DFT results

We ran GGA-PBEsol on CaAlAsO [P6₃mc] and found that its lowest ω_opt(Γ) (< 0 if imaginary) is 75.49 1/cm.

When the (100) face of Ti₈In [I4/mmm] (17.7 Å thick) is calculated with HSE (remark: doubtful: it includes the strain energy of another functional's geometry), the γ_surf is 2.35 J/m^2.

When a neutral vacancy on the Ga sublattice (site 3 of 5) in Ba₂CuGa₇ [P4mm] (supercell size: 30 atoms) is calculated with EV93, the density of states within about 0.4 eV of the Fermi energy is 0.403 states/eV per atom.

We ran LDA on a Zn dopant on a Sn site in Y₁₀In₃Sn₃ [P6̄2m] (1/6 substitution) and found that its density of states within about 0.4 eV of the Fermi energy is 0.991 states/eV per atom.

We ran LDA on Mg₄IrPtSi₂ [P6̄m2] (remark: doubtful: it includes the strain energy of another functional's geometry) and found that its E_form is -0.63 eV atom⁻¹.

When Se substituting for O in Ba2YAuO6 [Fm-3m] (1 in 24) is calculated with r²SCAN, the mean distance between the dopant and its 2 nearest neighbours is 2.426 angstrom and the relative change in mean atomic volume is 3.994 %.

When HgZn2CdS4 [Pm] is calculated with GGA-PBEsol, the me* is 0.10 mₑ.

When the (010) surface of CaYO2Cl [C2/m] (7.9 Å film) is calculated with r2SCAN+D3(BJ)-ATM, the conduction band minimum below the vacuum level is 1.24 eV.

We ran r²SCAN on the (100) face of ordered PbS₀.₅Se₀.₅ [Pmn2₁] (4.3 Å thick) and found that its conduction band minimum below the vacuum level is 3.08 eV.

When a neutral P antisite on the Sb site in Ca₂Sc₂Sb₂P [I4/mmm] (35-atom simulation cell, with respect to the elemental phases) is calculated with MACE-MPA-0 (machine-learned potential), the defect formation energy is 0.13 eV.

When Ta₃Nb₄C₃N₄ [P3m1] is calculated with SCAN, the density of states within about 0.4 eV of the Fermi energy is 0.441 states/eV per atom.

When the (100) face of KAuTe₂ [P4/mbm] (12.1 Å thick) is calculated with GGA-PBEsol, the conduction band minimum below the vacuum level is 4.17 eV.